DFT results

At the transition-state theory on HSE06-D3(BJ)//r²SCAN+rVV10 level, the reaction N-H* + SiMe3(NMe2) → N-SiMe3* + HNMe2 (SiMe3(NMe2) = (dimethylamino)trimethylsilane) on AlN(0001) fully covered by NH2 and NH3 in a 3:1 ratio, one per top Al site (1.00 nm² cell, gas at 10 Pa) (remark: r2SCAN+rVV10 missed its lab check on sticking probabilities; a lower path may exist; the polar slab has an unscreened field) shows a kB T² d ln k/dT for the reaction from the adsorbed state at 250 °C of 2.79 eV, a log10[k(250 °C)/s⁻¹] for the adsorbed precursor state reacting of -16.9, a log kb (base 10, backward reaction, s⁻¹) at 250 °C of -9.3 and a log10 of the reaction probability per surface collision at 250 °C of -29.2.

At the transition-state theory on r²SCAN+rVV10 level, the reaction N-H* + Hf(NMe2)4 → N-Hf(NMe2)3* + HNMe2 (Hf(NMe2)4 = tetrakis(dimethylamido)hafnium) at a full inhibitor layer of acetylacetone (enol) (bound by Hacac + NH2* → C5H7O2* + NH3; 3.4 per nm²), less one molecule per cell, on amorphous Si3N4 with 4.3×10¹⁴ cm⁻² NH2 and 4.3×10¹⁴ cm⁻² NH (1.16 nm² cell, gas at 10 Pa) (remark: not checked against measurements; its edge-sharing tetrahedra may be unusually reactive; one patch of a glass that a learned potential made; the slab has a lower form; with estimated vibrations) shows a kB T² d ln k/dT for the reaction from the adsorbed state at 250 °C of 2.21 eV, a log10 of the forward prefactor in s⁻¹ at 250 °C, with the adsorbed state as the initial state of 13.1, a log10[k(250 °C)/s⁻¹] for the adsorbed precursor state reacting of -8.2, a log kb (base 10, backward reaction, s⁻¹) at 250 °C of 9.4 and a log10 of the reaction probability per surface collision at 250 °C of -21.9.

According to transition-state theory on optB88-vdW//r²SCAN+rVV10, the reaction OH* + benzotriazole → C6H4N3* + H2O on amorphous SiO2 with a methylated surface, used as a model of SiOCH, having 2.8 Si-CH3 and 1.4 OH per square nanometer (1.45 nm² cell, gas at 10 Pa) (remark: r2SCAN+rVV10 missed its lab check on sticking probabilities; one patch of a glass that a learned potential made; the slab may have a lower form) has a kB T² d ln k/dT for the reaction from the adsorbed state at 250 °C of 1.41 eV, a log10[k(250 °C)/s⁻¹] for the adsorbed precursor state reacting of -2.0, a log kb (base 10, backward reaction, s⁻¹) at 250 °C of 6.0 and a log10 of the reaction probability per surface collision at 250 °C of -10.5.

According to transition-state theory on optB88-vdW//r²SCAN+rVV10, the reaction Mo(NtBu)2(NMe2)2 → Mo(NtBu)2(NMe2)* + NMe2* (Mo(NtBu)2(NMe2)2 = bis(tert-butylimido)bis(dimethylamido)molybdenum) on bare (111) face of copper (1.48 nm² cell, gas at 10 Pa) (remark: r2SCAN+rVV10 missed its lab check on sticking probabilities) has a kB T² d ln k/dT for the reaction from the adsorbed state at 250 °C of 0.75 eV, a log10[k(250 °C)/s⁻¹] for the adsorbed precursor state reacting of 6.5, a log kb (base 10, backward reaction, s⁻¹) at 250 °C of 1.0 and a log10(forward TOF / s⁻¹) at 250 °C, without the back reaction of 1.2.

At the transition-state theory on rev-vdW-DF2//r²SCAN+rVV10 level, the reaction [C4H6O]H* + RuO4 → [C4H6O]ORuO2(OH)* at a full inhibitor layer of butanal (bound by butanal → C4H7O* + ½ H2; 3.8 per nm²) on bare (0001) face of ruthenium (1.57 nm² cell, gas at 10 Pa) (remark: not checked against measurements; its electronic state is in doubt; the adsorbed precursor is ionized, so this holds only at about one per cell; with estimated vibrations) shows a kB T² d ln k/dT for the reaction from the adsorbed state at 250 °C of 0.54 eV and a log10[k(250 °C)/s⁻¹] for the adsorbed precursor state reacting of 6.2.

According to transition-state theory on rev-vdW-DF2//r²SCAN+rVV10, the reaction MoCp2H2 → MoH(C5H5)2* + H* (MoCp2H2 = bis(cyclopentadienyl)dihydridomolybdenum) at a full inhibitor layer of aniline (bound by aniline → C6H6N* + ½ H2; 2.6 per nm²), less one molecule per cell, on bare (110) face of molybdenum (1.54 nm² cell, gas at 10 Pa) (remark: not checked against measurements; with estimated vibrations) has a kB T² d ln k/dT for the reaction from the adsorbed state at 250 °C of 0.36 eV, a log10[k(250 °C)/s⁻¹] for the adsorbed precursor state reacting of 9.7, a log kb (base 10, backward reaction, s⁻¹) at 250 °C of 7.4 and a log10 of the reaction probability per surface collision at 250 °C of 0.0.

According to transition-state theory on r²SCAN+rVV10, the reaction O-H* + Ru(EtCp)2 → O-Ru(EtCp)* + EtCpH (Ru(EtCp)2 = bis(ethylcyclopentadienyl)ruthenium) at a full inhibitor layer of bis(dimethylamino)dimethylsilane (bound by SiMe2(NMe2)2 + H* → SiC4H12N* + C2H7N; 1.8 per nm²), less one molecule per cell, on amorphous Al2O3 with 7.2 OH per nm² (1.11 nm² cell, gas at 10 Pa) (remark: not checked against measurements; an unconfirmed saddle; one patch of a glass that a learned potential made; the slab has a lower form; with estimated vibrations) has a kB T² d ln k/dT for the reaction from the adsorbed state at 250 °C of 1.93 eV, a log10 of the forward prefactor in s⁻¹ at 250 °C, with the adsorbed state as the initial state of 12.1, a log10[k(250 °C)/s⁻¹] for the adsorbed precursor state reacting of -6.5, a log kb (base 10, backward reaction, s⁻¹) at 250 °C of 10.5 and a log10 of the reaction probability per surface collision at 250 °C of -14.5.

At the transition-state theory on r²SCAN+rVV10 level, the reaction Ru(cymene)(chd) → C16H21Ru* + H* (by C-H scission; Ru(cymene)(chd) = (1,3-cyclohexadiene)(p-cymene)ruthenium) on clean C54-TiSi2(001) (1.57 nm² cell, gas at 10 Pa) (remark: this method missed its lab check on sticking probabilities; a higher saddle may lie on the way; the adsorbed molecule has a nearly broken bond; the slab has a lower form) shows a kB T² d ln k/dT for the reaction from the adsorbed state at 250 °C of 0.26 eV, a log10 of the forward prefactor in s⁻¹ at 250 °C, with the adsorbed state as the initial state of 13.1 and a log10[k(250 °C)/s⁻¹] for the adsorbed precursor state reacting of 10.6.

According to transition-state theory on optB88-vdW//r²SCAN+rVV10, the reaction O-[C3H9Si]* + Hf(NMe2)4 → O-Hf(NMe2)3* + [C3H9Si]NMe2 (Hf(NMe2)4 = tetrakis(dimethylamido)hafnium) at a full inhibitor layer of (dimethylamino)trimethylsilane (bound by SiMe3(NMe2) + H* → SiC3H9* + C2H7N; 3.9 per nm²) on amorphous Ta2O5 surface with an OH density of 4.7 nm⁻² (1.27 nm² cell, gas at 10 Pa) (remark: not checked against measurements; from a constrained structure, not a true saddle; one patch of a glass that a learned potential made; the slab has a lower form; with estimated vibrations) has a kB T² d ln k/dT for the reaction from the adsorbed state at 250 °C of 3.44 eV, a log10[k(250 °C)/s⁻¹] for the adsorbed precursor state reacting of -24.7 and a log10 of the reaction probability per surface collision at 250 °C of -35.7.

At the transition-state theory on r²SCAN+rVV10 level, the reaction AlMe3 → AlMe2* + Me* (AlMe3 = trimethylaluminium) at a full inhibitor layer of butanethiol (bound by BuSH → C4H9* + S* + ½ H2; 2.7 per nm²) on bare (110) face of tungsten (1.48 nm² cell, gas at 10 Pa) (remark: not checked against measurements; from a constrained structure, not a true saddle; the inhibitors move aside, over an unknown barrier; the top may be a constrained point on the way into the layer; with estimated vibrations) shows a kB T² d ln k/dT for the reaction from the adsorbed state at 250 °C of 1.28 eV, a log10 of the forward prefactor in s⁻¹ at 250 °C, with the adsorbed state as the initial state of 15.5, a log10[k(250 °C)/s⁻¹] for the adsorbed precursor state reacting of 3.1, a log kb (base 10, backward reaction, s⁻¹) at 250 °C of 3.4 and a log10(forward TOF / s⁻¹) at 250 °C, without the back reaction of -2.4.

According to transition-state theory on rev-vdW-DF2//r²SCAN+rVV10, the reaction Hf(NMe2)4 → HfC8H24N4(H)* (in which the surface's O-H bond parts, with what it took from the surface in brackets; Hf(NMe2)4 = tetrakis(dimethylamido)hafnium) at a full inhibitor layer of hexamethyldisilazane (bound by SiMe3(NHSiMe3) + H* → SiC3H9* + SiC3H11N; 2.5 per nm²) on amorphous HfO2 surface with an OH density of 6.7 nm⁻² (1.19 nm² cell, gas at 10 Pa) (remark: not checked against measurements; one patch of a glass that a learned potential made; with estimated vibrations) has a kB T² d ln k/dT for the reaction from the adsorbed state at 250 °C of 0.35 eV, a log10[k(250 °C)/s⁻¹] for the adsorbed precursor state reacting of 7.5 and a log10(forward TOF / s⁻¹) at 250 °C, without the back reaction of -4.7.

According to transition-state theory on r²SCAN+rVV10, the reaction Ru(EtCp)2 → C14H17Ru* + H* (by C-H scission; Ru(EtCp)2 = bis(ethylcyclopentadienyl)ruthenium) on bare (0001) face of cobalt (0.84 nm² cell, gas at 10 Pa) (remark: this method missed its lab check on sticking probabilities; a lower, reacted state exists; crowded by its periodic images; the saddle may be that of another motion; with estimated vibrations) has a kB T² d ln k/dT for the reaction from the adsorbed state at 250 °C of 0.63 eV, a log10 of the forward prefactor in s⁻¹ at 250 °C, with the adsorbed state as the initial state of 12.4, a log10[k(250 °C)/s⁻¹] for the adsorbed precursor state reacting of 6.3, a log kb (base 10, backward reaction, s⁻¹) at 250 °C of 3.3 and a log10 of the reaction probability per surface collision at 250 °C of 0.0.

At the transition-state theory on ωB97M-V//r²SCAN+rVV10 level, the reaction Cl* + Si2H6 → H* + SiH2(SiH3)Cl on dimerized Si(100)-(2×1) surface saturated with one Cl atom per dimer atom (1.18 nm² cell, gas at 10 Pa) (remark: r2SCAN+rVV10 missed its lab check on sticking probabilities; a lower, reacted state exists) shows a kB T² d ln k/dT for the reaction from the adsorbed state at 250 °C of 1.51 eV, a log10[k(250 °C)/s⁻¹] for the adsorbed precursor state reacting of -3.4, a log kb (base 10, backward reaction, s⁻¹) at 250 °C of -1.1 and a log10 of the reaction probability per surface collision at 250 °C of -16.6.

At the transition-state theory on optB88-vdW//r²SCAN+rVV10 level, the reaction [C4H9S]* + MoO2Cl2 → Cl* + [C4H9S]MoO2Cl at a full inhibitor layer of butanethiol (bound by BuSH + OH* → C4H9S* + H2O; 5.2 per nm²), less one molecule per cell, on amorphous InGaZnO4 surface with an OH density of 6.9 nm⁻² (1.16 nm² cell, gas at 10 Pa) (remark: not checked against measurements; an unconfirmed saddle; one patch of a glass that a learned potential made; the slab has a lower form; with estimated vibrations) shows a kB T² d ln k/dT for the reaction from the adsorbed state at 400 °C of 0.18 eV, a log10[k(400 °C)/s⁻¹] for the adsorbed precursor state reacting of 11.8, a log kb (base 10, backward reaction, s⁻¹) at 400 °C of 10.7 and a log10 of the reaction probability per surface collision at 400 °C of -1.5.

According to transition-state theory on rev-vdW-DF2//r²SCAN+rVV10, the reaction O-H* + HfCl4 → O-HfCl3* + HCl at a full inhibitor layer of bis(dimethylamino)dimethylsilane (bound by SiMe2(NMe2)2 + H* → SiC4H12N* + C2H7N; 2.0 per nm²), less one molecule per cell, on amorphous TiO2 with 4.1 OH per nm² (1.46 nm² cell, gas at 10 Pa) (remark: not checked against measurements; from a constrained structure, not a true saddle; one patch of a glass that a learned potential made; with estimated vibrations) has a kB T² d ln k/dT for the reaction from the adsorbed state at 250 °C of 0.34 eV, a log10[k(250 °C)/s⁻¹] for the adsorbed precursor state reacting of 9.8 and a log10 of the reaction probability per surface collision at 250 °C of 0.0.

At the transition-state theory on rev-vdW-DF2//r²SCAN+rVV10 level, the reaction Ru(PhEt)(Et-chd) → Ru(PhEt)* + Et-chd* (Ru(PhEt)(Et-chd) = (1-ethyl-1,4-cyclohexadiene)(ethylbenzene)ruthenium) at a full inhibitor layer of 3-hexyne (bound by hexyne → C6H9* + ½ H2; 2.8 per nm²) on pristine TiN(100) (1.78 nm² cell, gas at 10 Pa) (remark: not checked against measurements; from a constrained structure, not a true saddle; with estimated vibrations) shows a kB T² d ln k/dT for the reaction from the adsorbed state at 250 °C of 4.18 eV, a log10[k(250 °C)/s⁻¹] for the adsorbed precursor state reacting of -26.4 and a log10 of the reaction probability per surface collision at 250 °C of -39.6.